Simulation summary

According to r2SCAN, one added atom of gallium in pentatitanium trisilicide (P63/mcm, hexagonal) (having taken the site of one Si, which it pushed off) has a magnetic moment of Ga of 0 μB, a relaxation volume of 15.5 Å³, a shortest Ga-Ti distance of 2.62 Å and a shortest Ga-Si distance of 3.00 Å.
At the PBEsol on HSE06 geometries level, the complex formed by Cd incorporated on the Ga sublattice and Zn incorporated on the Ga sublattice (CdGa–ZnGa) in zinc-blende gallium(III) phosphide (F-43m, cubic) (charge -1, spin 1/2, about Cs symmetry, nucleus: P with 3 Ga at 2.34 to 2.36 Å and 1 Zn at 2.39 Å, 3.69 Å from the atom with the most spin) (remark: the isotropic part lacks core polarization; in a test radical the isotropic part was over 25% off the all-electron value) shows an isotropic ³¹P hyperfine coupling a of 67.5 MHz and an axial ³¹P hyperfine coupling b (A∥ = a + 2b) of 36.0 MHz.
According to RPBE on r2SCAN geometries, Ga incorporated on the Pt sublattice (GaPt) in platinum dialuminide (Fm-3m, cubic) (remark: not checked against measurements) has a solution energy (against bulk Ga and bulk Pt) of 2.23 eV.
According to DD-r2SCAN, Hf on Al's site next to interstitial H in alpha-Al2O3 (R-3c) (net spin 0 μB at charge +2 and 1 μB at charge +1, in a metastable form at charge +1) (remark: one charge is never the lowest (negative U); the pair isn't bound at some charges; such barriers missed their lab check, and real ones can be far lower) has a Marcus capture barrier (electron capture at charge +2) of 0.34 eV.
At the r2SCAN+rVV10 level, planar-constrained hexagonal h-AlN with 8.33% of the cations replaced by Li and 8.33% by Ta (stress-free, one quasi-random Al40Li4Ta4N48 cell) shows a mean Bader charge of Al of 2.52 e, a mean Bader charge of Li of 0.87 e, a mean Bader charge of Ta of 2.57 e and a mean Bader charge of N of -2.39 e.
At the r2SCAN+rVV10 level, the band of the Si-O stretch of O bonded to Si and Zn (one mode per cell) at the reacting site after the step Zn-O-H* + Hf(NMe2)4 → Zn-O-Hf(NMe2)3* + HNMe2 (earlier: ZnMe2 binds at O-H and loses Me as CH4, then H2O replaces the grafted group's Me with OH, releasing CH4) on α-cristobalite SiO2(101) with 4.9 single silanols per nm² (1.6 nm² cell) (remark: not checked against measurements; the product may have lower forms) shows an infrared intensity (per cell, field normal to the surface) of 230 km/mol.
At the binary-encounter-Bethe (BEB) theory on G0W0 levels//ωB97X-D3(BJ) level, gaseous InBr3(CO) (name: tribromo(carbonyl)indium) (remark: not checked against measurements) shows a total electron-impact ionization cross section at 100 eV of 18.2 Å², a total electron-impact ionization cross section at 200 eV of 14.3 Å², a total electron-impact ionization cross section at 500 eV of 8.40 Å² and a total electron-impact ionization cross section at 1000 eV of 5.11 Å².
According to B2GP-PLYP-D3(BJ)//ωB97X-D3(BJ), the gas-phase dissociative ionization e⁻ + P(SMe)3 → P(SMe)2 + SMe⁺ (rearranged) + 2 e⁻ (remark: not checked against measurements) has a thermochemical threshold energy at 0 K of 10.48 eV.
At the rev-vdW-DF2 level, the elementary step AlHCl2* + * → AlCl2* + H* on Ni2Al3(10-11) with Al termination shows a Al-H distance in the transition state (breaking bond) of 3.33 Å, a magnitude of the transition state's imaginary frequency (rigid slab) of 36 cm-1, a net Bader charge on the adsorbate in the transition state of -1.48 e and a zero-point correction to the forward barrier of -0.02 eV.
At the r2SCAN molecular dynamics level, the recoil ejection of Cl from the surface of HCl-modified Ge(100) (4.7 HCl nm⁻² added to the bare p(2×2) buckled-dimer surface) (kick along the outward normal to the Cl atom, which has 1 Cl-Ge bond to the surface and is outermost, 1.28 nm² cell at 0 K) (remark: this method missed its lab check on differences between elements' cohesive energies; from the kinematics of one elastic head-on hit from behind, so not a sputtering threshold) shows a minimum He ion energy to give the threshold recoil of 11.1 eV, a minimum Ne ion energy to give the threshold recoil of 4.39 eV, a minimum Ar ion energy to give the threshold recoil of 4.08 eV, a minimum Kr ion energy to give the threshold recoil of 4.86 eV, a minimum Xe ion energy to give the threshold recoil of 6.07 eV and a minimum electron energy to give the threshold recoil of 61.9 keV.
According to r2SCAN, heavily Ge-doped diamond (Fd-3m, doping concentration 2.8 × 10²¹ cm⁻³, 1.56% of C lattice sites) (periodic array of neutral dopants, at the undoped r2SCAN lattice) (remark: not checked against measurements) has a calculated change in the band gap from the dopants' lattice strain alone of -0.072 eV.
At the PBEsol on r2SCAN geometries level, an extra Be atom in organosilicate glass (SiCOH) with CH2 as a quarter of its bridges (charge 0, mean over cells) (remark: not checked against measurements; the glass is a bond-switching model; charge or spin leaves the guest in some cells; a lower path may be missing) shows a barrier to migrate 10 Å from its lowest site of 2.74 eV.